Calculated properties

formula & symmetry & method & remark & result \\
\hline
Sn$_{5}$Co$_{2}$LuLa$_{3}$ & Cm, no. 8 & HSE06 hybrid DFT & - & cell volume per atom 25 Å³/atom \\
monoclinic S1 Se1 Te1 Zn3 & #9 & AM05 & doubtful: it includes the strain energy of another functional's geometry & formation energy -0.6 eV atom⁻¹ \\